Formula & Space group & Case & Method & Remark & Result \\
\hline
monoclinic hafnium oxide & - & osmium at the hafnium position (Os$_{\mathrm{Hf}}$), charge +2, spin 1, about C1 symmetry, nucleus: O with 1 Os at 1.97 Å and 2 Hf at 2.12 Å, 1.97 Å from the atom with the most spin & r2SCAN on HSE06 geometries & in a test radical the isotropic part was over 25% off the all-electron value & isotropic hyperfine interaction with the oxygen-17 nucleus -6.44 MHz; ¹⁷O dipolar hyperfine coupling T (A∥ = a$_{iso}$ + 2T) -3.88 MHz \\
alpha-alumina & #167 & technetium at the aluminum position (Tc$_{\mathrm{Al}}$), charge +3, spin 1/2, about C1 symmetry, nucleus: O with 1 Tc at 1.85 Å and 3 Al at 1.93 to 2.13 Å, 1.85 Å from the atom with the most spin & DD-PBE0 on HSE06 geometries & - & isotropic hyperfine interaction with the oxygen-17 nucleus -7.71 MHz; ¹⁷O dipolar hyperfine coupling T (A∥ = a$_{iso}$ + 2T) -19.2 MHz; site spin magnetisation (Voronoi-cell integration) 0.100 electrons \\